First-principles data

- H interstitial in amorphous InGaZnO₄, simulation cell of 168 atoms, sample ID 3: HISS (remark: a learned potential made the glass; not checked against measurements) transition level below conduction band (+1/-1, between each charge's most stable site, counting only the hydride at -1) -0.62 eV, transition level below conduction band (+1/-1, between each charge's most stable site) -0.23 eV